Calculated properties

## Hf0.5Zr0.5O2:(Ba,W) in the polar Pca2₁ phase, on 6.25% and 6.25% of cation sites respectively, stress-free, single Hf14Zr14Ba2W2O64 special quasirandom structure, collective polarization reversal through the Pbcm intermediate with oxygen crossing the cation planes
LDA results
remark: not checked against measurements
switching barrier Eb: 116.2 meV per formula unit
energy difference between the reversed and initial states at fixed dopant positions: 1.1 meV per formula unit
½ΔP on switching, c-axis component: 73.2 μC cm⁻²

## Hf0.75Zr0.25O2:Al (Pca2₁, 6.25% cation-site substitution, 1.56% of O sites vacant for charge balance), zero stress, single Hf23Zr7Al2O63 SQS, homogeneous polarization switching via the tetragonal phase
LDA results
remark: not checked against measurements; the tetragonal structure is distorted
switching barrier Eb: 54.7 meV per formula unit
energy difference between the reversed and initial states at fixed dopant positions: 36.9 meV per formula unit
½ΔP on switching, c-axis component: 47.9 μC cm⁻²

## HfO2:Y (Pca2₁, 6.25% cation-site substitution, 1.56% of O sites vacant for charge balance), (111)-oriented film at +1% epitaxial strain, biaxial, one Hf30Y2O63 special quasirandom structure, uniform switching in which polar layers become spacers and vice versa
r2SCAN results
remark: not checked against measurements; another path to the same state is lower
switching barrier Eb: 65.5 meV per formula unit

## wurtzite AlN with Sr on 8.33% of the cation sites and Si on 8.33% of the cation sites, stress-free, one quasi-random Al40Sr4Si4N48 cell, uniform polarization reversal through the layered hexagonal structure
r2SCAN+rVV10 results
remark: not checked against measurements
switching barrier Eb: 320.8 meV per formula unit
energy difference between the reversed and initial states at fixed dopant positions: 1.2 meV per formula unit
½ΔP on switching, c-axis component: 131.5 μC cm⁻²

## wurtzite AlN with 4.17% Nd on the cation sublattice, fully relaxed, one Al46Nd2N48 SQS, lowest unconstrained polarization switching pathway found for 48 f.u.
HSE06 on r2SCAN+rVV10 geometries results
remark: not checked against measurements
switching barrier Eb: 77.6 meV per formula unit

## HfO2:(La,Ta) in the polar Pca2₁ phase, on 6.25% and 6.25% of cation sites respectively, (001)-oriented film at -2% biaxial strain, single Hf28La2Ta2O64 special quasirandom structure, lowest unconstrained polarization-switching path found for 32 formula units
r2SCAN results
remark: not checked against measurements
switching barrier Eb: 34.2 meV per formula unit

## HfO2:(Ca,Mo) in the polar Pca2₁ phase, on 3.12% and 3.12% of cation sites respectively, stress-free, single Hf30CaMoO64 special quasirandom structure, collective polarization reversal through the Pbcm intermediate with oxygen crossing the cation planes
HSE06 on r2SCAN+rVV10 geometries results
remark: not checked against measurements
switching barrier Eb: 187.6 meV per formula unit

## polar orthorhombic (Pca21) Hf0.25Zr0.75O2 with Gd on 6.25% of the cation sites and compensating vacancies on 1.56% of the O sites, stress-free, one quasi-random Zr23Hf7Gd2O63 cell, uniform polarization reversal through the tetragonal structure
PBEsol results
remark: not checked against measurements
switching barrier Eb: 37.2 meV per formula unit
energy difference between the reversed and initial states at fixed dopant positions: 17.8 meV per formula unit
½ΔP on switching, c-axis component: 48.9 μC cm⁻²

## HfO2:Al (Pca2₁, 12.5% cation-site substitution, 3.12% of O sites vacant for charge balance), (001) layer under equibiaxial strain of -2%, one Hf28Al4O62 special quasi-random cell, domain-wall-free switching through Pbcm with oxygen displaced across the cation layers
HSE06 on r2SCAN+rVV10 geometries results
remark: not checked against measurements; a more distorted form of the stress-free polar phase is lower
switching barrier Eb: 188.1 meV per formula unit

## Hf0.75Zr0.25O2:Ga (Pca2₁, 12.5% cation-site substitution, 3.12% of O sites vacant for charge balance), stress-free, single Hf21Zr7Ga4O62 special quasirandom structure, collective polarization reversal through the Pbcm intermediate with oxygen crossing the cation planes
r2SCAN+rVV10 results
remark: not checked against measurements; includes an atom's hop to another site
switching barrier Eb: 154.2 meV per formula unit
energy difference between the reversed and initial states at fixed dopant positions: 19.0 meV per formula unit
½ΔP on switching, c-axis component: 76.4 μC cm⁻²

## wurtzite AlN with 8.33% Y on the cation sublattice, biaxially strained (+3%) (0001) film, single Al44Y4N48 SQS, coherent polarization reversal through the layered hexagonal phase
PBEsol results
remark: not checked against measurements
switching barrier Eb: 172.4 meV per formula unit
energy difference between the reversed and initial states at fixed dopant positions: 0.4 meV per formula unit

## polar orthorhombic (Pca21) Hf0.5Zr0.5O2, (011) film at +3% biaxial strain, one quasi-random Hf16Zr16O64 cell, uniform polarization reversal through the tetragonal structure
HSE06 on r2SCAN+rVV10 geometries results
remark: not checked against measurements; the tetragonal structure is distorted
switching barrier Eb: 38.3 meV per formula unit

## HfO2:Lu (Pca2₁, 6.25% cation-site substitution, 1.56% of O sites vacant for charge balance), (001) layer under equibiaxial strain of -2%, one Hf30Lu2O63 special quasi-random cell, domain-wall-free switching through Pbcm with oxygen displaced across the cation layers
LDA results
remark: not checked against measurements
switching barrier Eb: 145.2 meV per formula unit
energy difference between the reversed and initial states at fixed dopant positions: 1.9 meV per formula unit
½ΔP on switching, c-axis component: 67.0 μC cm⁻²

## polar orthorhombic (Pca21) HfO2 with Sc on 12.5% of the cation sites and Mo on 6.25% of the cation sites, stress-free, one quasi-random Hf26Sc4Mo2O64 cell, uniform polarization reversal with the polar and spacer layers swapping roles
r2SCAN results
remark: not checked against measurements; another path to the same state is lower
switching barrier Eb: 33.6 meV per formula unit

## Hf0.5Zr0.5O2:(Al,W) in the polar Pca2₁ phase, on 6.25% and 3.12% of cation sites respectively, stress-free, single Zr15Hf14Al2WO64 special quasirandom structure, collective polarization reversal through the Pbcm intermediate with oxygen crossing the cation planes
r2SCAN results
remark: not checked against measurements
switching barrier Eb: 161.2 meV per formula unit
energy difference between the reversed and initial states at fixed dopant positions: 6.0 meV per formula unit
½ΔP on switching, c-axis component: 81.9 μC cm⁻²

## Hf0.5Zr0.5O2:Eu (Pca2₁, 6.25% cation-site substitution, 1.56% of O sites vacant for charge balance), fully relaxed, one Hf15Zr15Eu2O63 SQS, lowest unconstrained polarization switching pathway found for 32 f.u.
PBEsol results
remark: not checked against measurements
switching barrier Eb: 39.2 meV per formula unit